First-principles data

[DFT (r2SCAN)] Hf3Cu4 [No. 139] (remark: the magnetic order is undecided): largest atomic magnetic moment = 0.13 μB, volume magnetization μ_0M = 0.03 T, abs((N_↑ − N_↓)/(N_↑ + N_↓)) at E_F = 2 %, E(lowest non-FM order) − E(FM) = 0.0 meV per magnetic atom
[r2SCAN+U] CuV(PO4)2 [No. 11]: largest atomic magnetic moment = 0.84 μB, volume magnetization μ_0M = 0.00 T, E(lowest non-FM order) − E(FM) = -5 meV per magnetic atom
[DFT (r2SCAN)] Fe14ZnGe [No. 65]: largest atomic magnetic moment = 2.85 μB, volume magnetization μ_0M = 2.23 T, abs((N_↑ − N_↓)/(N_↑ + N_↓)) at E_F = 33 %, E(lowest non-FM order) − E(FM) = 53 meV per magnetic atom
[DFT (r2SCAN)] HfFeSi [Pnma]: largest atomic magnetic moment = 2.24 μB, volume magnetization μ_0M = 0.52 T, abs((N_↑ − N_↓)/(N_↑ + N_↓)) at E_F = 70 %
[DFT (r2SCAN)] Ti6Co7 [No. 166]: largest atomic magnetic moment = 1.60 μB, volume magnetization μ_0M = 0.40 T, abs((N_↑ − N_↓)/(N_↑ + N_↓)) at E_F = 10 %
[r2SCAN+rVV10] Cd12Zn3PdTe16 [No. 42]: largest atomic magnetic moment = 0.67 μB, volume magnetization μ_0M = 0.02 T
[DFT (r2SCAN)] Be31PdO32 [No. 1] (remark: the magnetic order is undecided): largest atomic magnetic moment = 1.07 μB, volume magnetization μ_0M = 0.05 T, E(lowest non-FM order) − E(FM) = 0.0 meV per magnetic atom
[DFT (r2SCAN)] Y6SbO12 [No. 148]: largest atomic magnetic moment = 0.16 μB, volume magnetization μ_0M = 0.05 T, abs((N_↑ − N_↓)/(N_↑ + N_↓)) at E_F = 100 %, E(lowest non-FM order) − E(FM) = 14 meV per magnetic atom
[r2SCAN+rVV10] UIrSn [No. 189]: largest atomic magnetic moment = 2.23 μB, volume magnetization μ_0M = 0.00 T, abs((N_↑ − N_↓)/(N_↑ + N_↓)) at E_F = 0.00 %, E(lowest non-FM order) − E(FM) = -6 meV per magnetic atom
[r2SCAN+U] Ba15Cu8VO24 [C2]: largest atomic magnetic moment = 0.71 μB, volume magnetization μ_0M = 0.01 T
[DFT (r2SCAN)] Bi17W3O34 [P1] (remark: the magnetic order is undecided): largest atomic magnetic moment = 0.29 μB, volume magnetization μ_0M = 0.01 T
[r2SCAN+U] MgZnFe2Ti2(PO4)6 [R3]: largest atomic magnetic moment = 4.00 μB, volume magnetization μ_0M = 0.00 T, E(lowest non-FM order) − E(FM) = -17 meV per magnetic atom
[r2SCANh] Ba7Ta16VO48 [No. 162] (remark: the magnetic order is undecided): largest atomic magnetic moment = 2.59 μB, volume magnetization μ_0M = 0.03 T
[DFT (r2SCAN)] Fe3Co4Ge2 [No. 164]: largest atomic magnetic moment = 3.06 μB, volume magnetization μ_0M = 1.62 T, abs((N_↑ − N_↓)/(N_↑ + N_↓)) at E_F = 41 %, E(lowest non-FM order) − E(FM) = 103 meV per magnetic atom
[DFT (r2SCAN)] AgSi29N40 [No. 6]: largest atomic magnetic moment = 0.60 μB, volume magnetization μ_0M = 0.05 T
[r2SCAN+rVV10] ZnMnIn4S8 [No. 8]: largest atomic magnetic moment = 4.33 μB, volume magnetization μ_0M = 0.00 T, E(lowest non-FM order) − E(FM) = -9 meV per magnetic atom